Crystal, Space group, Method, Volume [Å³ per atom]
Cd3SeTe2, "Imm2, orthorhombic", TPSS, 33.8